Calculated properties

DFT-HSE06 predicts that monoclinic CdCu₂SiSTe₂Se in Cm, No. 8 has a mass density of 5.365 g/cm^3, a mean distance to the closest neighbouring atom of 2.373 angstrom, a lattice constant a of 8.278 angstrom, a lattice parameter b of 8.424 angstrom, a c-axis length of 6.955 angstrom and a conventional unit-cell parameter β of 126.0 degrees.
DFT-PBEsol predicts that rhombohedral HgZnO₂ in R3̄m, No. 166 has a mass density of 9.276 g/cm^3, a lattice constant a of 3.199 angstrom, a c-axis length of 18.06 angstrom and a mean Zn-site bond distance (CN = 6) of 2.114 angstrom.
DFT-r2SCAN predicts that Ti2C in P-31m has a mass density of 4.590 g/cm^3, a mean distance to the closest neighbouring atom of 2.124 angstrom, a lattice constant a of 5.236 angstrom, a c-axis length of 4.925 angstrom and a mean Ti-site bond distance (CN = 3) of 2.131 angstrom.
DFT-HSE06 gives InAlGa2P3As in Pm a mass density of 4.178 g/cm^3, a mean distance to the closest neighbouring atom of 2.397 angstrom, a lattice constant a of 6.891 angstrom, a lattice parameter b of 3.978 angstrom, a c-axis length of 6.903 angstrom and a conventional unit-cell parameter β of 109.4 degrees.
DFT-r2SCAN gives triclinic HgZn₃Mg₄As₄ in P1, No. 1 a mass density of 5.226 g/cm^3, a mean distance to the closest neighbouring atom of 2.560 angstrom, a lattice constant a of 4.785 angstrom, a lattice parameter b of 7.798 angstrom, a c-axis length of 7.956 angstrom and an avg. 1NN shell distance (Mg site) of 3.091 angstrom.
r²SCAN+D3(BJ) gives orthorhombic Hf₃TeSe in Cmcm, No. 63 a mass density of 10.52 g/cm^3, a mean distance to the closest neighbouring atom of 2.779 angstrom, a lattice constant a of 5.082 angstrom, a lattice parameter b of 18.09 angstrom, a c-axis length of 5.094 angstrom and a mean Te–neighbor distance (5 nearest neighbors) of 2.928 angstrom.
DFT-r2SCAN gives orthorhombic Pt₂CoMo in Cmcm, No. 63 a mass density of 15.87 g/cm^3, a mean distance to the closest neighbouring atom of 2.674 angstrom, a lattice constant a of 5.376 angstrom, a lattice parameter b of 9.672 angstrom, a c-axis length of 4.388 angstrom and a mean Co–neighbor distance (12 nearest neighbors) of 2.712 angstrom.
DFT-r2SCAN predicts that monoclinic AgYTe₂ in P2/m, No. 10 has a mass density of 5.931 g/cm^3, a mean distance to the closest neighbouring atom of 2.879 angstrom, a lattice constant a of 7.354 angstrom, a lattice parameter b of 4.463 angstrom, a c-axis length of 7.711 angstrom and a conventional unit-cell parameter β of 90.88 degrees. Measurements on AgYTe2 (trigonal, CuScS2 type, P3m1) find a density of 6.6 g/cm³ (X-ray).
DFT-r2SCAN predicts that Mg2SeS in P4/nmm (2 + 2 superlattice) has a mass density of 3.492 g/cm^3, a mean distance to the closest neighbouring atom of 2.592 angstrom, a lattice constant a of 3.775 angstrom, a c-axis length of 10.65 angstrom, a mean Se–neighbor distance (6 nearest neighbors) of 2.697 angstrom and a mean S–neighbor distance (6 nearest neighbors) of 2.638 angstrom.
DFT-r2SCAN gives rhombohedral TiSi₄C₅ in R3m, No. 160 a mass density of 3.365 g/cm^3, a mean distance to the closest neighbouring atom of 1.900 angstrom, a lattice constant a of 3.118 angstrom, a c-axis length of 38.73 angstrom and a mean Ti-site bond distance (CN = 4) of 2.003 angstrom.
r²SCAN+D3(BJ) gives BiTeF in P3m1 a mass density of 7.920 g/cm^3, a mean distance to the closest neighbouring atom of 2.687 angstrom, a lattice constant a of 4.202 angstrom, a c-axis length of 4.876 angstrom and a mean Te-site bond distance (CN = 3) of 3.003 angstrom.
DFT-r2SCAN predicts that RhPt5 in C2/m has a mass density of 19.85 g/cm^3, a mean distance to the closest neighbouring atom of 2.744 angstrom, a lattice constant a of 9.172 angstrom, a lattice parameter b of 2.770 angstrom, a c-axis length of 7.846 angstrom and a conventional unit-cell parameter β of 115.2 degrees.
DFT-r2SCAN gives tetragonal NiIrMo₂ in P4/mmm, No. 123 a mass density of 13.26 g/cm^3, a mean distance to the closest neighbouring atom of 2.662 angstrom, a lattice constant a of 3.764 angstrom, a c-axis length of 3.915 angstrom and a mean Ir-site bond distance (CN = 12) of 2.697 angstrom.
r²SCAN+D3(BJ) gives monoclinic SiGe₅P₆ in Cm, No. 8 a mass density of 3.723 g/cm^3, a mean distance to the closest neighbouring atom of 2.309 angstrom, a lattice constant a of 6.241 angstrom, a lattice parameter b of 10.81 angstrom, a c-axis length of 7.910 angstrom and a conventional unit-cell parameter β of 105.2 degrees.
DFT-r2SCAN gives cubic AlCa₃O in Pm3̄m, No. 221 (uniaxial [110] strain of -1%) (remark: doubtful: the k-mesh, or the interpolation on it, may be too coarse) a mass density of 2.428 g/cm^3, a shortest O–neighbor distance in the first coordination shell of 2.399 angstrom, a longest O bond length in the first coordination shell of 2.423 angstrom and a mean transverse strain ε_trans of 0.212 %.
DFT-r2SCAN predicts that rhombohedral CuAlRu₂ in R3̄m, No. 166 has a mass density of 9.126 g/cm^3, a mean distance to the closest neighbouring atom of 2.588 angstrom, a lattice constant a of 2.724 angstrom, a c-axis length of 24.86 angstrom and a mean Al-site bond distance (CN = 12) of 2.649 angstrom.
DFT-r2SCAN gives tetragonal Rh₅IrV₂ in I4/mmm, No. 139 a mass density of 12.43 g/cm^3, a mean distance to the closest neighbouring atom of 2.667 angstrom, a lattice constant a of 5.334 angstrom, a c-axis length of 7.592 angstrom, a mean Ir–neighbor distance (12 nearest neighbors) of 2.673 angstrom and a mean Rh–neighbor distance (12 nearest neighbors) of 2.673 angstrom.
DFT-r2SCAN gives rhombohedral InSi₂ in R3̄m, No. 166 a mass density of 4.458 g/cm^3, a mean distance to the closest neighbouring atom of 2.597 angstrom, a lattice constant a of 3.733 angstrom, a c-axis length of 15.83 angstrom and a mean Si-site bond distance (CN = 7) of 2.768 angstrom.
DFT-r2SCAN gives monoclinic MgCd₂SeTe₂ in Cm, No. 8 a mass density of 4.986 g/cm^3, a mean distance to the closest neighbouring atom of 2.681 angstrom, a lattice constant a of 14.93 angstrom, a lattice parameter b of 4.520 angstrom, a c-axis length of 6.355 angstrom and a conventional unit-cell parameter β of 115.0 degrees.
DFT-r2SCAN gives Y4Zr3TaAs4 in C2/m a mass density of 7.079 g/cm^3, a mean distance to the closest neighbouring atom of 2.886 angstrom, a lattice constant a of 5.737 angstrom, a lattice parameter b of 15.82 angstrom, a c-axis length of 5.740 angstrom and a conventional unit-cell parameter β of 91.38 degrees.
DFT-r2SCAN predicts that triclinic CaBaSeS in P1, No. 1 has a mass density of 4.059 g/cm^3, a mean distance to the closest neighbouring atom of 2.995 angstrom, a lattice constant a of 7.551 angstrom, a lattice parameter b of 7.551 angstrom, a c-axis length of 7.600 angstrom and a mean S–neighbor distance (6 nearest neighbors) of 3.065 angstrom.
DFT-r2SCAN gives tetragonal TiNb₃CN₃ in P4mm, No. 99 a mass density of 7.459 g/cm^3, a mean distance to the closest neighbouring atom of 2.162 angstrom, a lattice constant a of 3.105 angstrom, a c-axis length of 8.791 angstrom and a mean Nb-site bond distance (CN = 6) of 2.202 angstrom.
DFT-r2SCAN predicts that tetragonal Zn₂CdMgSe₄ in I4̄2m, No. 121 has a mass density of 4.835 g/cm^3, a mean distance to the closest neighbouring atom of 2.504 angstrom, a lattice constant a of 5.823 angstrom, a c-axis length of 11.82 angstrom and a mean Se–neighbor distance (4 nearest neighbors) of 2.536 angstrom.
DFT-r2SCAN gives orthorhombic Zn₃Mo in Pmm2, No. 25 a mass density of 8.355 g/cm^3, a mean distance to the closest neighbouring atom of 2.686 angstrom, a lattice constant a of 2.734 angstrom, a lattice parameter b of 4.413 angstrom, a c-axis length of 4.811 angstrom and a mean Zn-site bond distance (CN = 12) of 2.743 angstrom.
DFT-r2SCAN predicts that MgCuPdZn in F-43m has a mass density of 7.578 g/cm^3, a mean distance to the closest neighbouring atom of 2.644 angstrom, a lattice constant a of 6.106 angstrom and a mean Cu-site bond distance (CN = 8) of 2.644 angstrom.
DFT-HSE06 predicts that monoclinic Ga₃AlInPAs₄ in Cm, No. 8 has a mass density of 4.831 g/cm^3, a mean distance to the closest neighbouring atom of 2.445 angstrom, a lattice constant a of 13.42 angstrom, a lattice parameter b of 4.044 angstrom, a c-axis length of 9.921 angstrom and a conventional unit-cell parameter β of 119.5 degrees.
DFT-r2SCAN gives monoclinic Cd₈S₆TeSe in Pm, No. 6 a mass density of 5.010 g/cm^3, a mean distance to the closest neighbouring atom of 2.568 angstrom, a lattice constant a of 6.907 angstrom, a lattice parameter b of 8.484 angstrom, a c-axis length of 7.343 angstrom and a conventional unit-cell parameter β of 90.04 degrees.
DFT-r2SCAN predicts that BeCd3Te4 in Cm has a mass density of 5.586 g/cm^3, a mean distance to the closest neighbouring atom of 2.653 angstrom, a lattice constant a of 16.59 angstrom, a lattice parameter b of 4.449 angstrom, a c-axis length of 7.757 angstrom and a conventional unit-cell parameter β of 117.2 degrees.
DFT-r2SCAN predicts that hexagonal Rh₃Zn in P6̄m2, No. 187 has a mass density of 11.37 g/cm^3, a mean distance to the closest neighbouring atom of 2.637 angstrom, a lattice constant a of 2.714 angstrom, a c-axis length of 8.560 angstrom and a mean Zn-site bond distance (CN = 12) of 2.668 angstrom.
DFT-r2SCAN predicts that monoclinic CuRbCl₂ in C2/m, No. 12 has a mass density of 2.264 g/cm^3, a mean distance to the closest neighbouring atom of 2.392 angstrom and a mean Rb–neighbor distance (6 nearest neighbors) of 3.299 angstrom.
DFT-r2SCAN predicts that orthorhombic WCrV in Fmm2, No. 42 has a mass density of 11.81 g/cm^3, a mean distance to the closest neighbouring atom of 2.562 angstrom, a mean V–neighbor distance (8 nearest neighbors) of 2.600 angstrom and a mean Cr–neighbor distance (8 nearest neighbors) of 2.568 angstrom.
DFT-r2SCAN gives cubic Tl₂Mg₆N in Fm3̄m, No. 225 a mass density of 5.457 g/cm^3, a mean distance to the closest neighbouring atom of 2.373 angstrom, a lattice constant a of 8.846 angstrom and a mean Tl-site bond distance (CN = 12) of 3.128 angstrom.